DFT results

1. amorphous In-Zn oxide (In:Zn = 1:1), Zn atom (bonded to 4 O; 2.66 Å from the defect) at interstitial H (charge -1; as H on metal; nearest metals Zn at 1.6 Å, In at 1.9 Å, Zn at 2.4 Å, Zn at 2.7 Å and In at 2.8 Å): HSE06 on r²SCAN geometries (remark: such values missed their lab check; a learned potential made the glass; usually not the lowest form at this charge; the sign means little, as η is near 1) quadrupole coupling C_Q of ⁶⁷Zn -16.2 MHz
2. hydroxylated (-111) surface of monoclinic ZrO2 with 4.5 bridging OH groups per nm², band of the bend of OH bonded to two Zr (one mode per cell) at the reacting site before the step O-H* + SiMe3(NMe2) → O-SiMe3* + HNMe2, 1.3 nm² cell: DFT (PBEsol) (remark: not checked against measurements) infrared intensity (per cell, field normal to the surface) 5.8 km/mol
3. bcc Mo(110) / Al-terminated θ-CuAl2(110) junction, listed from the bottom up, matched at 15:5 surface cells, strained by up to 2.8%, each crystal's close-packed rows turned from the last one's by 2°: DFT (PBEsol) (remark: the same calculation in r2SCAN missed its lab check; an idealized interface) work of adhesion (between the lower Mo and the upper CuAl2) 3.29 J/m²
4. amorphous In-Ga-Zn oxide (In:Ga:Zn = 1:1:2), O atom (of a hydroxyl; neighbours Zn at 1.98 Å (which has 4 O), In at 2.19 Å (5 O), In at 2.53 Å (6 O); H at 0.970 Å; 0.97 Å from the defect) at interstitial H (charge +1; as a hydroxyl; nearest metals Zn at 2.3 Å, In at 2.6 Å, In at 2.8 Å, Ga at 2.8 Å and Zn at 3.3 Å): HSE06 ΔSCF on r²SCAN geometries (remark: a learned potential made the glass; without the cell's charged background, about 0.2 eV higher per unit of positive charge) core-level O 1s binding-energy shift (relative to its element's mean in the defect-free film) 1.95 eV
5. 0.25 ML O(hcp)/Ru(0001)-(2×2), Cl atom (in ClMoO2; bonded to Mo, and to Ru of the surface) of the adsorbed product of the step MoO2Cl2 → MoO2Cl* + Cl*, coverage 0.99 per nm²: PBEsol ΔSCF on r²SCAN+rVV10 geometries (remark: its lab check passed, but had no case like this; the product may have lower forms) core-level Cl 2p3/2 binding energy (from the Fermi level, calibrated to one measured line) 198.90 eV
6. Si44N62H26 model of a-SiN:H with 20% hydrogen content, reaction Si-H + H2S → Si-SH + H2 of one molecule with one Si-H bond, lowest found in a search over such bonds: r²SCAN on r²SCAN+rVV10 geometries (remark: barely checked against measurements; the glass is a bond-switching model; probably about 0.2 eV too low, to judge by coupled cluster on molecules) transition-state energy (relative to the free gas and the empty glass) 1.43 eV
7. fcc gold, monovacancy (VAu): DFT (PBEsol) (remark: this method missed its lab check) relaxation volume -6.7 Å³, slope of the formation energy with tensile biaxial strain in the (111) plane 46 meV/%, slope of the formation energy with tensile strain under uniaxial stress along [100] 5 meV/%
8. the aqueous cleavage of the Si-O bond of SiF3-OSi(OH)F2 (a cluster model of SiO2) by OH⁻, 3 further explicit waters, etchant at 1 mol/L, associative path: r²SCAN-D4/SMD//B3LYP-D4 (remark: this method missed its lab check; the change with temperature is unreliable) log10 of the Eyring rate per bond in s⁻¹ (80 °C, 1 mol/L of etchant) 4.6